Computed values

r2SCAN run on Hf3V3Ag4 in Amm2, No. 38 finished: mean separation ⟨d⟩ between hafnium and its 8 closest neighbors = 2.839 angstrom
r2SCAN run on Hf2ScRu4In in P2/m, No. 10 finished: mean separation ⟨d⟩ between hafnium and its 8 closest neighbors = 2.766 angstrom, mean separation ⟨d⟩ between scandium and its 8 closest neighbors = 2.788 angstrom
r2SCAN+D3(BJ) run on ordered Hf0.5Zr0.5S3 in Pm, No. 6 finished: mean separation ⟨d⟩ between hafnium and its 8 closest neighbors = 2.615 angstrom, mean separation ⟨d⟩ between zirconium and its 8 closest neighbors = 2.631 angstrom
r2SCAN+D3(BJ) run on Ca2HfThBr12 in Pmm2 finished: mean separation ⟨d⟩ between hafnium and its 8 closest neighbors = 2.828 angstrom